Simulation summary

compound; symmetry; measured; theory; result
Ag1 Ga1 Te2; No. 122; band gap 1.32 eV (chalcopyrite, 298 K, direct); evGW0 from r2SCAN; Eg^dir (evGW₀) 1.35 eV
ordered MgSn0.5Si0.5P2; No. 82; -; AMSET (on r2SCAN's bands); "electron mobility (μe) in the PD 177.1 cm²/(V s); mobility μp of holes in the photodiode material 71.3 cm²/(V s)"
Al3 Ca1 Li1 N4; No. 88; -; HSE06; calculated Eg^dir 4.55 eV
Ba2 La1 O3(001) surface; No. 71; -; r2SCAN; specific surface energy 0.48 J/m2
sulvanite Cu3NbSe4; -; -; r2SCAN; "αV/3 at 300 K (r2SCAN, full QHA) 14.7 10⁻⁶/K; degree of cancellation of the positive thermal expansivity contribution by negative-γ phonon modes at T = 300 K (r2SCAN meta-GGA) 3 %"
Hg1 Mg2 Te3; No. 44; -; HSEsol; calculated band gap Eg 2.02 eV
CuHg2AlS4; I-4; -; r2SCAN+rVV10; "lattice contribution to the thermal conductivity along a at 300 K (Boltzmann transport, r2SCAN functional) 0.75 W m-1 K-1; lattice thermal conductivity along the b axis at 300 K (BTE, r2SCAN) 0.75 W m-1 K-1; κph ∥ c (300 K, BTE, r2SCAN) 0.76 W m-1 K-1; phonon mean-free-path at a normalised accumulated thermal conductivity of 0.5 at 300 K (Peierls–Boltzmann equation, r²SCAN) 19.2 nm; isotopically pure average lattice thermal conductivity at 300 K (r2SCAN, BTE) 0.76 W m-1 K-1; 4-phonon to total scattering rate ratio for heat-carrying modes (phonon BTE, r2SCAN, 300 K) 41.5 %"
In1 Mg16 Sr2(11-20) surface; No. 160; -; r2SCAN; specific surface energy 0.72 J/m2